Simulation summary

crystal & symmetry & system & theory & remark & result \\
\hline
alpha-quartz SiO$_{2}$ & P3$_{2}$21, trigonal & germanium–oxygen defect pair (Ge$_{\mathrm{Si}}$–O$_{\mathrm{i}}$), in its lowest form at each charge & DFT-HSE06 & the supercell may bias an open shell's anisotropy; not checked against measurements & change in formation energy at a hydrostatic volume change of -1.5% (charge -1, Fermi level at the valence band top) 44 meV; change in formation energy at a hydrostatic volume change of +1.5% (charge -1, Fermi level at the valence band top) -42 meV; change in formation energy at -2% biaxial strain in the (001) plane (charge -1, Fermi level at the valence band top) 98 meV; change in formation energy at -1% strain under uniaxial stress along [100] in the most favourable orientation (charge -1, Fermi level at the valence band top) 9 meV; change in formation energy at +1% strain under uniaxial stress along [100] in the most favourable orientation (charge -1, Fermi level at the valence band top) -48 meV \\
theta-Al$_{2}$O$_{3}$ & C2/m, monoclinic & nitrogen–hydrogen defect pair (N$_{\mathrm{O}}$–H$_{\mathrm{i}}$), in its lowest form at each charge & DFT-HSE06 & the pair may not be bound; not checked against measurements & change in formation energy at a hydrostatic volume change of -1.5% (charge -2, Fermi level at the valence band top) 192 meV; change in formation energy at a hydrostatic volume change of +1.5% (charge -2, Fermi level at the valence band top) -188 meV; change in formation energy at -2% biaxial strain in the (001) plane (charge -2, Fermi level at the valence band top) 332 meV; change in formation energy at +2% biaxial strain in the (001) plane (charge -2, Fermi level at the valence band top) -307 meV; change in formation energy at -1% strain under uniaxial stress along [100] (charge -2, Fermi level at the valence band top) 63 meV; change in formation energy at +1% strain under uniaxial stress along [100] (charge -2, Fermi level at the valence band top) -58 meV \\
monoclinic HfO$_{2}$ & - & lanthanum–hydrogen defect pair (La$_{\mathrm{Hf}}$–H$_{\mathrm{i}}$), in its lowest form at each charge & DFT-HSE06 & the supercell may bias an open shell's anisotropy; not checked against measurements & change in formation energy at a hydrostatic volume change of -1.5% (charge +1, Fermi level at the valence band top) 251 meV; change in formation energy at a hydrostatic volume change of +1.5% (charge +1, Fermi level at the valence band top) -298 meV; change in formation energy at -2% biaxial strain in the (001) plane (charge +1, Fermi level at the valence band top) 448 meV; change in formation energy at +2% biaxial strain in the (001) plane (charge +1, Fermi level at the valence band top) -498 meV; change in formation energy at -1% strain under uniaxial stress along [100] (charge +1, Fermi level at the valence band top) 15 meV; change in formation energy at +1% strain under uniaxial stress along [100] (charge +1, Fermi level at the valence band top) -31 meV \\